DFT results

At the r2SCAN level, LiIr₂Al in Fm3̄m, #225 shows a shear modulus G of 96 GPa and an elastic modulus of 249 GPa.
At the PBE level, CeHg₂ in P6/mmm, #191 shows a magnetic moment of 0.45 Bohr magnetons per atom.
According to r2SCAN, TlInP₂Se₆ in P1̄, #2 has a magnetic moment of 0.00 Bohr magnetons per atom.
At the PBE level, Mn₄B₃C in Amm2, #38 shows a mass density of 6.72 g/cc, an E_hull (compound itself excluded from the hull) of 118 meV per atom, a cohesive energy (E_coh) of 5.55 eV/atom and a D(EF) of 0.38 per eV per atom.
According to r2SCAN, Li₂CuGeO₄ in P4/nmm, #129 has a maximum local magnetic moment of 0.63 μ_B, a saturation magnetization of 0.00 T and an energy gain of the FM state over the most stable alternative spin configuration of -29.9 meV per magnetic atom.
According to r2SCAN, CuBe2AlSe4 in Pc has a mass density of 4.56 g/cc, an E_hull (compound itself excluded from the hull) of 20 meV per atom and a cohesive energy (E_coh) of 3.98 eV/atom.
At the r²SCANh level, CsBaBiO₄ in I4mm, #107 shows a magnetic moment of 0.00 Bohr magnetons per atom.
At the r2SCAN level, FeMoO₅ in Cm, #8 shows an enthalpy of formation of -1.62 eV/atom.